First-principles data

crystal & symmetry & functional & volume [Å^3/atom] \\
\hline
Cu$_5$AgAu$_4$ & Pmmm & r2SCAN & 14.5 \\
PaCu$_4$Si$_3$ & P4/mmm & r2SCAN & 14.8 \\
Sr$_3$Al$_8$ & Immm & r2SCAN & 24.9 \\
Ba$_3$SrZn & P2$_1$/m & r2SCAN & 52.0 \\